Simulation summary

Pb2ZrHfO6 (P4mm) | GGA-PBE | harmonic mean of the directional hole effective masses 0.581 m_0
W3MoS4Se4 (P3m1) | GFN1-xTB (tight binding) (remark: doubtful) | harmonic mean of the directional hole effective masses 0.801 m_0
ilmenite-type zinc metagermanate (R-3), +1% uniaxial strain along [1-100] | GGA-PBE (remark: doubtful) | harmonic mean of the directional hole effective masses 2.165 m_0
LiBO2 (P21/c), at 6 GPa | GGA-PBE (remark: doubtful) | harmonic mean of the directional hole effective masses 2.394 m_0
Sc2Ga2SbN5 (I-4m2) | DFT-LDA (remark: doubtful: the gap is so narrow that the bands may be inverted) | harmonic mean of the directional hole effective masses 1.510 m_0
Cd5Be3Te8 (Cm) | GGA-PBE | harmonic mean of the directional hole effective masses 0.252 m_0
LaScBr4Cl2 (Pm), +0.75% uniaxial strain along [001] | GGA-PBEsol (remark: doubtful: it relaxed to a cell whose proportions differ from the given one's by over 8%) | harmonic mean of the directional hole effective masses 1.684 m_0 | strain-induced change in total energy 0.047 meV atom⁻¹ | σ (uniaxial, tension positive) 0.066 GPa
La2ScAlO6 (P4/mmm), at 2 GPa | GGA-PBE | harmonic mean of the directional hole effective masses 0.764 m_0
GeSc2S2Te2 (R3m) | vdW-DF-cx | harmonic mean of the directional hole effective masses 0.285 m_0
Ba2ZrSnO6 (P4/mmm), +1.5% uniaxial strain along [001] | GGA-PBEsol (remark: doubtful) | harmonic mean of the directional hole effective masses 1.404 m_0
YSc3GaN5 (R3m) | GGA-PBEsol (remark: doubtful: the gap is so narrow that the bands may be inverted) | harmonic mean of the directional hole effective masses 0.601 m_0
RbBSe3 (P21/c), -0.8% biaxial strain in the (100) plane | GGA-PBE | harmonic mean of the directional hole effective masses 1.214 m_0 | strain-induced change in total energy 0.438 meV atom⁻¹ | average of the two in-plane principal stresses (tension taken as positive) -0.311 GPa
ZrSnS3Se (P3m1), -1.5% uniaxial strain along [1-100] | vdW-DF | harmonic mean of the directional hole effective masses 0.305 m_0
Al3P2As (P3m1) | PBEsol+D3 | harmonic mean of the directional hole effective masses 0.310 m_0 | G_VRH 43.03 GPa | Hill-averaged Young's modulus 110.3 GPa | c11 150.7 GPa | c12 55.96 GPa
InNbO4 (P2/c), +1.8% shear strain between [001] and [010] | GGA-PBE (remark: doubtful) | harmonic mean of the directional hole effective masses 2.165 m_0
C5Si (P3m1), +0.75% biaxial strain in the (0001) plane | r²SCAN | harmonic mean of the directional hole effective masses 0.492 m_0 | strain-induced change in total energy 1.934 meV atom⁻¹ | average of the two in-plane principal stresses (tension taken as positive) 5.859 GPa
Li6MoO6 (R-3) | GGA-PBEsol (remark: doubtful) | harmonic mean of the directional hole effective masses 1.076 m_0
NaCrSe2 (R-3m), -0.75% uniaxial strain along [1-100] | GGA-PBEsol (remark: doubtful) | harmonic mean of the directional hole effective masses 3.313 m_0
CaSnO3 (R-3), at 12 GPa | GGA-PBEsol (remark: doubtful) | harmonic mean of the directional hole effective masses 1.838 m_0
sinoite (disilicon dinitride oxide), -0.8% biaxial strain in the (001) plane | PBEsol+D3(BJ) (remark: doubtful) | harmonic mean of the directional hole effective masses 3.477 m_0
scheelite-type sodium lanthanum tungstate (I-4), +2% uniaxial strain along [001] | r2SCAN+rVV10 | harmonic mean of the directional hole effective masses 2.513 m_0
ordered CdTe0.25S0.75 (P-43m), +1.6% uniaxial strain along [111] | DFT-LDA | harmonic mean of the directional hole effective masses 0.168 m_0 | strain-induced change in total energy 1.364 meV atom⁻¹ | σ (uniaxial, tension positive) 1.047 GPa
CSn3O8 (R3m) | r²SCAN | harmonic mean of the directional hole effective masses 4.286 m_0
PbSi3C4 (Cm) | GFN1-xTB (tight binding) (remark: doubtful) | harmonic mean of the directional hole effective masses 1.897 m_0